crystal	case	functional	remark	initial-state C 1s BE shift due to the defect for the atom with the 3rd highest of 3 distinct values 3.2 Å from its center [eV]	mean defect-induced initial-state ΔEB(C 1s) over 3 atoms 3.2 Å from the defect's centre (2nd highest of 3 groups there) [eV]	initial-state C 1s binding-energy shift caused by the defect (mean over 2 atoms 3.2 Å from the defect's centre, the highest in value of 3 sorts there) [eV]	defect-induced initial-state C 1s core-level shift for one atom 3.3 Å from the defect center [eV]
SiO2/4H-SiC (polar faces)	Si on C's site (charge 0; 0.4 Å into the 4H-SiC from the interface at the C face (000-1) of 4H-SiC; nearest its centre are Si at 0.0 Å, Si at 2.2 Å and Si at 2.2 Å) in a stack	PBEsol on HSE06 geometries	atoms' shifts narrowly missed their lab check; one small model of the interface	-0.18	-0.10	0.07	0.02